DFT results

Formula	System	Functional	N↑ − N↓ in the atom's Voronoi cell [electrons]
c-silicon	pair made of substitutional indium and substitutional tin, charge 0, spin 1/2, about C3v symmetry, nucleus: Si with 4 Si at 2.35 to 2.36 Å, 5.86 Å from the atom with the most spin, mean of 3 alike	DD-PBE0 on HSE06 geometries	0.015